Computed values

orthorhombic Sr3Tl5 (No. 63), r2SCAN-optimized geometry with lattice parameters b < a < c by HSE06 + Boltzmann transport with a constant mean free path (remark: the same calculation in r2SCAN missed its lab check; a component's sign depends on the scattering that is assumed) → low-field Hall coefficient R0 for H ∥ a at T = 295 K -3.01 ×10⁻¹⁰ m³/C, ordinary RH at 295 K (H ∥ b, low-field limit, negative if electron-like) -6.43 ×10⁻¹⁰ m³/C, ordinary weak-field Hall coefficient at 295 K with the field along the c axis (negative for electron-like carriers) 0.865 ×10⁻¹⁰ m³/C, direction-averaged ordinary low-field Hall coefficient RH at 295 K (negative for electrons) -2.86 ×10⁻¹⁰ m³/C
YIr3B2 (P6/mmm), r2SCAN structure by LAK + Boltzmann transport with a constant mean free path (remark: the same calculation in r2SCAN missed its lab check; so anisotropic that a polycrystal's value can lie far from the mean) → low-field Hall coefficient R0 for H ∥ a at T = 295 K 2.03 ×10⁻¹⁰ m³/C, ordinary weak-field Hall coefficient at 295 K with the field along the c axis (negative for electron-like carriers) -3.58 ×10⁻¹⁰ m³/C, direction-averaged ordinary low-field Hall coefficient RH at 295 K (negative for electrons) 0.157 ×10⁻¹⁰ m³/C